With r2SCAN, we obtain for a Ga atom (neighbours O at 1.80, 1.82, 1.88 and 1.89 Å; nearest metal Ga at 2.98 Å; 4.26 Å from the defect) at an O vacancy (charge +1; the missing O was bonded to 3 Ga; nearest metals Ga at 1.6 Å, Ga at 1.9 Å, Ga at 2.2 Å, Zn at 3.4 Å and Ga at 3.5 Å) in a-Ga-Zn-O (cation ratio Ga:Zn = 2:1) (remark: not checked against measurements; a learned potential made the glass; this method's Ga and In couplings were 30 to 70% too small in two measured radicals; the isotropic part lacks core polarization; this form is never the stable one in HSE06) an isotropic ⁶⁹Ga hyperfine coupling of 22.1 MHz, a principal ⁶⁹Ga hyperfine value (smallest in size) of 20.2 MHz, a principal ⁶⁹Ga hyperfine value (middle in size) of 20.7 MHz and a principal ⁶⁹Ga hyperfine value (largest in size) of 25.3 MHz.
Calculations on γ-TiH (P4₂/mmc, No. 131) (relaxed using the r2SCAN functional) with LAK + Boltzmann transport with a constant mean free path (remark: the same calculation in r2SCAN missed its lab check; the lattice has imaginary phonons at 295 K in one or more functionals; a component's sign depends on the scattering that is assumed; so anisotropic that a polycrystal's value can lie far from the mean) yield an ordinary weak-field Hall coefficient at 295 K (negative if electron-like) (field along a) of 0.400 ×10⁻¹⁰ m³/C, an ordinary weak-field Hall coefficient at 295 K (negative if electron-like) (field along c) of 1.94 ×10⁻¹⁰ m³/C and an ordinary weak-field Hall coefficient at 295 K (negative if electron-like) (averaged over directions) of 0.914 ×10⁻¹⁰ m³/C.